We ran DFT-r2SCAN on Co1 F5 Y1 (C2/c, #15) and found that its largest single-site spin moment (m_max) is 2.772 Bohr magnetons.
We ran PET-OMat-S (machine-learned potential) on Ni2 Pt7 (Fmmm, #69) and found that its K0 is 227 GPa.
We ran DFT-r2SCAN on Cl1 F6 Rb1 (R-3m, #166) (remark: doubtful) and found that its harmonic average of the effective mass of holes over crystal directions is 4.800 m_e.
We ran AM05 on ordered Ba0.5Sr0.5ZrO3 (Imm2, #44) (uniaxial strain ∥ [100]: +2%) and found that its electron effective mass m* is 0.68 m_e.
We ran MACE-MPA-0 (machine-learned potential) on Co1 F6 Pt1 (P-31c, #163) and found that its Hill shear modulus is 24.51 GPa, its Young's modulus E in the Hill approximation is 62.66 GPa, its elastic modulus C11 is 70.87 GPa, its elastic modulus C12 is 27.49 GPa, its elastic modulus C13 is 36.63 GPa and its elastic modulus C33 is 84.65 GPa.
When Al1 Ir1 Mg1 Zr1 (F-43m, #216) is calculated with DFT-PBEsol, the E_form is -0.65 eV per atom.
We ran DFT-r2SCAN on ZrS (zirconium monosulfide) (P4/nmm, #129) (ε_biax = +3% in the (110) plane) and found that its cell parameter a is 3.636 angstrom, its c-axis length is 5.727 angstrom, its D_calc is 5.411 g/cm³, its average nearest-neighbor distance is 2.605 angstrom, its minimum distance from S to its nearest neighbors is 2.605 angstrom and its longest S bond length in the first coordination shell is 3.017 angstrom. In experiments on unstrained ZrS (tetragonal, P4/nmm), a = 3.55, c = 6.31 Å.
When Ga1 O2 Tl1 (Ima2, #46) is calculated with r²SCANh, the theoretical min. direct gap is 3.490 eV.